With scattering in proportion to the density of states in r2SCAN with spin-orbit coupling, we obtain for SrCaSn [F-43m, cubic] (temperature: 300, doping: 20) a thermopower at 300 K for electron doping of 10²⁰ cm⁻³ in the DOS scattering model of -87 μV K⁻¹ and a Seebeck coefficient α at 300 K for 10²⁰ cm⁻³ hole doping with relaxation time τ ∝ 1/DOS of 174 μV K⁻¹.
With GGA-PBEsol, we obtain for Cs2Nb3Tc3S6 [Pm, monoclinic] an αK_T (PBEsol, 300 K) of 1.55 MPa/K.